Computed values

formula; symmetry; system; theory; remark; net p spin on the atom (in its PAW sphere) [electrons]
monoclinic ZrO2; #14; vanadium-for-zirconium substitution, charge +2, spin 1/2, about C1 symmetry, nucleus: O with 3 Zr at 2.15 to 2.22 Å and 1 O at 2.42 Å, with the most spin; HSE06; a lower, rearranged state exists; 0.642
monoclinic HfO2; #14; scandium–silicon complex (Sc(Hf)–Si(Hf)), charge 0, spin 1/2, about C1 symmetry, nucleus: O with 1 O at 2.10 Å and 3 Hf at 2.10 to 2.16 Å, 2.1 Å from the atom with the most spin; HSE06; a lower, rearranged state exists; 0.391
bixbyite In2O3; Ia-3; Al on In's site next to N on O's site, charge +2, spin 1/2, on the In site with 6 O at a mean 2.19 Å, about C1 symmetry, nucleus: O with 1 N at 1.37 Å and 2 In at 2.28 to 2.36 Å, 1.37 Å from the atom with the most spin; HSE06; -; 0.163
ZnO; -; silver–hydrogen complex (Ag(Zn)–H(i)), charge +1, spin 1/2, about Cs symmetry, nucleus: O with 4 Zn at 1.96 to 2.04 Å, 3.09 Å from the atom with the most spin; HSE06; sensitive to the k-mesh; 0.010
alpha-Al2O3; #167; calcium–copper complex (Ca(Al)–Cu(i)), charge +2, spin 1, about C1 symmetry, nucleus: O with 1 Cu at 1.87 Å, 3 Al at 1.88 to 2.10 Å and 1 Ca at 2.33 Å, 1.87 Å from the atom with the most spin; HSE06; -; 0.167
MgO; -; fluorine–vacancy complex (F(O)–V(Mg)), charge +2, spin 3/2, about C2v symmetry, nucleus: O with 6 Mg at 2.08 to 2.14 Å, 5.12 Å from the atom with the most spin, mean of 2 alike; HSE06; HSE06, which gave the structure, may spread the hole too far; 0.026
β-Si3N4; P63/m; B on Si's site next to Si on N's site, charge +1, spin 1/2, on the N site with 3 Si at a mean 1.73 Å, about C1 symmetry, nucleus: N with 1 B at 1.51 Å and 2 Si at 1.74 to 1.75 Å, 2.78 Å from the atom with the most spin; HSE06; -; 0.081
tetragonal GeO2; -; palladium-for-germanium substitution, charge -1, spin 1/2, about C2h symmetry, nucleus: O with 2 Ge at 1.84 to 1.86 Å and 1 Pd at 1.99 Å, 1.99 Å from the atom with the most spin, mean of 2 alike; HSE06; -; 0.022
AlN; -; gold-for-aluminum substitution, charge 0, spin 1, about C1 symmetry, nucleus: N with 3 Al at 1.83 to 1.88 Å and 1 Au at 2.12 Å, 2.12 Å from the atom with the most spin; HSE06; -; 0.140
cubic Y2O3; #206; zinc-for-yttrium substitution, charge +2, spin 3/2, on the Y site with 6 O at a mean 2.28 Å, about C3 symmetry, nucleus: O with 1 Zn at 1.94 Å and 3 Y at 2.30 to 2.36 Å, 2.91 Å from the atom with the most spin, mean of 3 alike; HSE06; "a lower, rearranged state exists; the ground state is unsure"; 0.044
hafnon (HfSiO4); -; lanthanum–silicon complex (La(Hf)–Si(Hf)), charge -2, spin 1/2, about C1 symmetry, nucleus: O with 1 Si at 1.60 Å and 1 Hf at 2.10 Å, 2.6 Å from the atom with the most spin; HSE06; -; 0.021
cubic BN; -; beryllium–vacancy complex (Be(B)–V(N)), charge -1, spin 1/2, about Cs symmetry, nucleus: N with 3 B at 1.52 to 1.53 Å and 1 Be at 1.70 Å, 4.06 Å from the atom with the most spin; HSE06; -; 0.008